rev-vdW-DF2//r2SCAN+rVV10 gives a neutral O atom on N's site in GaN (101̄0) (clean surface, in-plane strain +3.0%) (1.40 nm² simulation cell) (remark: r2SCAN+rVV10 missed its lab check; may include the trapping of the dopant's carrier) a segregation energy from the sixth atomic layer to the top atomic layer, negative if favourable of -1.24 eV, an E_seg (layer 6 → layer 2), negative if favorable of -0.11 eV and a segregation energy, 6th atomic layer → 3rd atomic layer (negative = favourable) of -0.33 eV.
ωB97X-D3(BJ) predicts that gaseous In(NH2)2⁻ (singlet, anion of: diamidoindium) has a central atom–ligand distance d(In–N) of 2.158 angstrom and a ∠N–In–N of 92 degrees.
rev-vdW-DF2//r2SCAN+rVV10 gives the reaction [I]* + Hf(NMe2)4 → NMe2* + [I]Hf(NMe2)3 (Hf(NMe2)4 = tetrakis(dimethylamido)hafnium) at a full inhibitor layer of iodoethane (bound by EtI → C2H5* + I*; 1.7 per nm²) on non-crystalline HfO₂ with 6.7 surface OH groups per square nanometer (1.19 nm² periodic slab model) (remark: not checked against measurements; one patch of a glass that a learned potential made; other bonds change too) an overall reaction energy, separated reactants to separated products of -0.81 eV.
RPBE//rev-vdW-DF2 predicts that high-temperature trivanadium pentoxide [C2/c] (remark: not checked against measurements; open d shells are described poorly without a U) has a Gibbs free energy of formation at 200 °C from solid V and O₂ gas at 1 bar (harmonic approximation) of -1.859 eV atom⁻¹, a Gibbs free energy of formation at 300 °C from solid V and O₂ gas at 1 bar (harmonic approximation) of -1.800 eV atom⁻¹ and a Gibbs free energy of formation at 400 °C from solid V and O₂ gas at 1 bar (harmonic approximation) of -1.742 eV atom⁻¹.
LAK on r2SCAN geometries gives an In atom (bonded to 5 O at 2.04 to 2.14 Å) in reduced-density amorphous InGaZnO₄ (ρ = 5.24 g cm⁻³) (pristine, quenched model 4) (remark: such values missed their lab check, which had only other elements; a learned potential made the glass) a ¹¹⁵In nuclear quadrupole coupling constant (C_Q) of 211 MHz.
transition-state theory on CCSD(T)//PBE0-D3(BJ) gives the gas-phase reaction Rh(allyl)(C2H4)2 + H2 → RhH(C2H4)2 + propene (remark: not checked against measurements; the saddle lies below the separated products; oxidative addition wasn't searched) a log10(k′/s⁻¹), with k′ the pseudo-first-order rate constant at 100 Pa co-reactant and 200 °C of -1.1, a log10(k′/s⁻¹), with k′ the pseudo-first-order rate constant at 100 Pa co-reactant and 300 °C of -0.3 and a log10(k′/s⁻¹), with k′ the pseudo-first-order rate constant at 100 Pa co-reactant and 400 °C of 0.3.
transition-state theory on rev-vdW-DF2//r2SCAN+rVV10 gives the reaction O-H* + HfCl4 → O-HfCl3* + HCl at a full inhibitor layer of CF3COOH (bound by CF3COOH + OH* → C2O2F3* + H2O; 3.4 per nm²), less one molecule per cell, on amorphous SiO2 with 4.1 OH per nm² (1.45 nm² cell, gas at 10 Pa) (remark: not checked against measurements; one patch of a glass that a learned potential made; the slab has a lower form; with estimated vibrations) an activation energy for reaction out of the adsorbed state from the Arrhenius equation at 250 °C of 0.48 eV, a log10 of the rate constant from the adsorbed state in s⁻¹ at 250 °C of 8.5, a log10 of the back-reaction rate constant in s⁻¹ at 250 °C of 12.2 and a decadic logarithm of the reaction probability per incident molecule at 250 °C of -3.3.
rev-vdW-DF2 gives a pseudomorphic Nb overlayer on Ir(111) (remark: the same calculation in r2SCAN+rVV10 missed its lab check on wetting; the program warned about an electronic state) a −E_ads per atom for the first monolayer, relative to free atoms (positive = bound) of 7.51 eV.
rev-vdW-DF2 gives the TiSi₂(131) surface step SiBr₃Cl(ad) → SiBr₂Cl(ad) + Br(ad) (Strukturbericht C54, Si/Ti-terminated, cell edges a < b < c) (remark: this method missed its lab check; it probably has a faster way to split; no saddle, as the path falls straight to the products; a reactant or product has no intact minimum) an E_max of the proposed path vs. gas-phase reactant of -1.15 eV.
DFT-r2SCAN gives an In atom (bonded to 5 O; to 6 O without the defect; 2.52 Å from the defect) at an O vacancy (charge 0; the missing O was bonded to 2 In and 2 Zn; nearest metals Zn at 1.7 Å, In at 2.0 Å, Zn at 2.3 Å, In at 2.5 Å and In at 3.2 Å) in amorphous In-Ga-Zn oxide (In:Ga:Zn = 3:1:2) (remark: such values missed their lab check, which had only other elements; a learned potential made the glass; it may ionize in a larger cell; the sign means little, as η is near 1) a ¹¹⁵In nuclear quadrupole coupling constant (C_Q) of 193 MHz and a quadrupole asymmetry parameter η of 0.94.
rev-vdW-DF2 predicts that the reaction Al(CH3)(Cp)* → Al(Cp)* + CH3* on Al-terminated θ-CuAl2(001) (remark: the barrier may be far too high, as the path may not begin at the reactant's lowest pose; the path may not begin at the reactant's pose) has a breaking Al-C bond distance at the TS of 2.67 angstrom, a TS imaginary mode frequency with a frozen slab (absolute value) of 68 cm⁻¹, a q_ads(TS), net Bader charge of -0.41 e and a zero-point energy contribution to the forward activation barrier of 0.02 eV.
DFT-PBEsol gives TaN (tantalum(III) nitride) [P6̄m2] (structure type WC, uniaxial strain ⊥ (112̄0), laterally clamped) (remark: not checked against measurements) a σ_ideal (uniaxial strain, first true-stress peak) of 71.8 GPa and an engineering tensile strain at peak stress of 27 %.
RPBE + Boltzmann transport with electron-phonon scattering predicts that rock-salt ScS [Fm-3m] (remark: the same calculation in r2SCAN missed its lab check on Hall coefficients for a constant mean free path; the phonons aren't converged) has a weak-field ordinary Hall coefficient at 295 K of -1.40 ×10⁻¹⁰ m³/C and a phonon-limited Hall mobility μ_H at 295 K of 2.9 cm²/Vs.
one-shot HSE06 on r2SCAN+rVV10 orbitals and geometries predicts that C2/m β-Ga₂O₃ as a free-standing (001) film of 6 cation layers (Miller indices referred to a 12.2 × 3.0 × 5.8 Å cell, 2×1 surface cell, 2 NH₃ adsorbed per 37 Å² cell on each surface) (remark: not checked against measurements; sensitive to the arrangement of H; the k-mesh can miss a band edge) has an electron affinity (EA) from the bulk conduction band minimum, higher-vacuum-level face of 3.26 eV and an E_ea relative to the bulk conduction-band edge (face with the lower vacuum energy) of 2.82 eV.
r2SCAN+rVV10 + transition-state theory with a kT/h prefactor gives a regular Si-Si bond near the interface of nitrided SiO2 on Si(001) (1.2 Å into the Si from interface 1, total charge 0, reaction: Si-Si + NH3 → Si-NH2 + H-Si) (remark: one path at one site in one model; not checked against measurements) a log10 of the ZPE-corrected forward rate constant in s⁻¹ at 125 °C of -11.0, a log10 of the ZPE-corrected forward rate constant in s⁻¹ at 400 °C of -1.0, a log10 of the backward rate constant in s⁻¹, including ZPE correction, at 125 °C of -4.0 and a log10 of the backward rate constant in s⁻¹, including ZPE correction, at 400 °C of 3.2.
rev-vdW-DF2 gives the reaction Ni(EtCp)2* → Ni(cyclo[C(CHCH3)CHCHCHCH])(EtCp)* + H* on Al/Ni-terminated NiAl(110) (remark: this method missed its lab check) an activation energy (E_a) relative to the adsorbed reactant state of 0.87 eV and an E_TS − E(gas-phase reactant) of -0.17 eV.
rev-vdW-DF2 predicts that an interstitial H atom beneath the Ru(0001) surface (weakest-bound of 6 H_ads per cell (10.5 nm⁻²) taken to its lowest-energy H_sub site ≤ 2.15 Å deep, the rest remaining H_ads) has a largest atomic displacement in the host lattice caused by all the cell's hydrogen atoms together of 0.12 angstrom and a host deformation energy E_def (per cell, all H atoms combined) of 0.31 eV.
DLPNO-CCSD(T)/CBS//B3LYP-D4 plus ωB97M-V/SMD solvation gives the aqueous cleavage of the Si-O bond of SiH3-OSiH3 (a cluster model of hydrogen silsesquioxane) by water (3 further explicit waters, in pure water, associative path) (remark: this method missed its lab check) a ΔG_RC relative to isolated reactants (T = 25 °C) of 27.3 kJ/mol, a ΔG(separated reactants → intermediate adduct) at 25 °C of 101.6 kJ/mol and a Gibbs free energy of the product complex relative to the separated reactants at 25 °C of 32.4 kJ/mol.
detailed balance with unit sticking on r2SCAN+rVV10//rev-vdW-DF2 gives CH3C(CH2)OH adsorbed on Ir(111) (remark: the same calculation in rev-vdW-DF2 missed its lab check on binding energies) a log10 of the thermal desorption rate constant k_des in s⁻¹ at 200 °C of -1.0, a log10 of the thermal desorption rate constant k_des in s⁻¹ at 300 °C of 2.4 and a log10 of the thermal desorption rate constant k_des in s⁻¹ at 400 °C of 4.8.
DFT-r2SCAN predicts that an O atom (bonded to 1 Ga and 3 Zn; 3.60 Å from the defect) at interstitial H (charge +1; as a hydroxyl; nearest metals Zn at 2.4 Å, Zn at 2.4 Å, Zn at 2.5 Å, Ga at 2.6 Å and Ga at 2.7 Å) in amorphous gallium zinc oxide with an atomic Ga:Zn ratio of 1:1 (remark: such values missed their lab check; a learned potential made the glass; includes a lasting rearrangement of the glass) has a ¹⁷O QCC (C_Q) of 1.82 MHz and a quadrupole asymmetry parameter η of 0.26.
optB88-vdW//rev-vdW-DF2 gives the elementary step NH₃* + Cl* → NH₂* + HCl* on Al/Ir-terminated IrAl(110) (remark: not checked against measurements) a ΔE_rxn (species adsorbed separately) of 1.09 eV.
ωB97M-V/C-PCM//B3LYP-D4 predicts that aqueous-phase Si–Br scission of SiH₃-Br by the OH⁻ ion (1 M etchant, +3 explicit H2O, direct reaction, no adduct formed) (remark: this method missed its lab check; the change with temperature is unreliable; rough, as its top isn't a saddle) has a lg(k/s⁻¹) per bond from Eyring theory at 80 °C and c(etchant) = 1 mol/L of 6.8.
DFT-PBEsol predicts that B-for-Si substitution at the (112)[11̄0] symmetric tilt grain boundary in MoSi₂ with the C11b structure (areal solute density 1/0.82 nm⁻²) (remark: not checked against measurements; the solute relaxes over 1 Å off that site) has a minimum segregation energy over all sites, relative to a substitutional site in bulk MoSi₂ (negative if bound) of -1.31 eV.
DFT-HSE06 gives polar orthorhombic (Pca21) ZrO2 with Pb on 9.38% of the cation sites and compensating vacancies on 4.69% of the O sites (stress-free, one quasi-random Zr29Pb3O61 cell) (remark: not checked against measurements) a unit-cell parameter a of 5.324 angstrom, a lattice constant b of 5.061 angstrom and a c-axis length of 5.152 angstrom.
PBE0-D3(BJ)//ωB97X-D3(BJ) predicts that the gas-phase ion-pair formation e⁻ + BH2(OEt) → BH2⁻ + OEt⁺ (rearranged) + e⁻ (remark: not checked against measurements; a ground state's spin is unsure) has a thermochemical threshold at 0 K of 11.78 eV.
TASK on r2SCAN geometries predicts that InGaZnO₄:Ta (R3m) at a doping concentration of 7.7×10²⁰ cm⁻³ (6.25% of Ga replaced) (Ga and Zn ordered into separate layers, periodic impurities in the neutral charge state, lattice vectors from r2SCAN before doping, SOC off) (remark: not checked against measurements) has a penetration of the Fermi level into the conduction band of the impurity-free host with as many electrons in a uniform positive background of 1.341 eV.
DD-PBE0 on r2SCAN geometries predicts that an extra Cu atom in amorphous MgSiO3 (charge 0, mean over cells' lowest sites) (remark: not checked against measurements; a learned potential made the glass; the glass settled further in some cells) has a solution energy with a gas-phase Cu atom as reference of -0.43 eV.
B2GP-PLYP-D3(BJ)//ωB97X-D3(BJ) gives the gas-phase dissociative electron attachment e⁻ + Mo(CO)(CNMe) → Mo(CO)⁻ + CNMe (CNMe: methyl isocyanide) (remark: not checked against measurements; a ground state's spin is unsure) a thermochemical threshold at 0 K of 1.35 eV.
optB88-vdW//rev-vdW-DF2 gives PF₃* on Ni/Si-terminated NiSi(111) with Si* preadsorbed at 13.0 nm⁻² (periodic surface cell of 1.54 square nanometres) (remark: the same calculation in rev-vdW-DF2 missed its lab check on clean surfaces; the search may have missed a lower arrangement of the layer) a ΔE_ads (negative for stable adsorption) of -0.35 eV.
DFT-PBEsol predicts that antiperovskite Sc₃TlC (crystal structure from r2SCAN) (remark: its Fermi surface is small, so slight doping could change this greatly) has a ρ₀λ product (constant mean free path approximation) of 368 ×10⁻¹⁶ Ω m².
DFT-HSE06 predicts that a La-on-Al substitution (La(Al)) in α-aluminium oxide [R3̄c] (charge +2, spin 1, about C1 symmetry, nucleus: Al with 6 O at 1.84 to 1.98 Å, 1.88 Å from the atom with the most spin) (remark: the isotropic part lacks core polarization) has an aluminum-27 A-tensor principal value closest to zero of -5.78 MHz, an intermediate-magnitude principal value of the ²⁷Al hyperfine tensor of -6.75 MHz and a largest-magnitude principal component of A(²⁷Al) of -7.11 MHz.
HSE06 on r2SCAN geometries gives an In atom (bonded to 5 O; 3.69 Å from the defect) at interstitial H (charge +1; as a hydroxyl; nearest metals Ga at 2.3 Å, Ga at 2.5 Å, Zn at 2.7 Å, Ga at 3.3 Å and In at 3.3 Å) in amorphous In-Ga-Zn oxide (In:Ga:Zn = 2:1:2) (remark: such values missed their lab check, which had only other elements; a learned potential made the glass; includes a lasting rearrangement of the glass; the sign means little, as η is near 1) a ¹¹⁵In nuclear quadrupole coupling constant (C_Q) of 248 MHz.